Calculated properties

InGaS2Se (Cm) by r²SCAN -> electron effective mass 0.21 electron masses
GaNbO4 (Pnc2) by WC -> electron effective mass 1.28 electron masses
Li3TaO4 (I-43m) by HSE06 -> electron effective mass 1.23 electron masses
Ba2 I2 S1 (C2/m, #12) by r2SCAN+D3(BJ) (remark: doubtful) -> electron effective mass 0.83 electron masses
Ba3 Br4 Mg2 S4 Sr1 (Amm2, #38) by AM05 -> electron effective mass 0.57 electron masses
Cs3 F6 Ir1 (C2/m, #12) by r²SCAN (remark: doubtful) -> electron effective mass 1.85 electron masses
Hf1 Pt3 S8 (C2/m, #12), two-dimensional (2D) nanosheet, 2-layer slab by HISS -> electron effective mass 0.31 electron masses
F4 H2 Hf1 K2 (Amm2, #38) by TASK -> electron effective mass 1.18 electron masses
MgPb4S4Se (C2/m) by PBEsol -> electron effective mass 0.21 electron masses
Cs2CuAuCl2Br4 (I4/mmm) by PBEsol -> electron effective mass 0.28 electron masses
As2 Cu1 K2 Rb3 (R-3m, #166) by optB88-vdW -> electron effective mass 0.19 electron masses
Rb2ZrBr5Cl (I4mm) by PBEsol -> electron effective mass 1.35 electron masses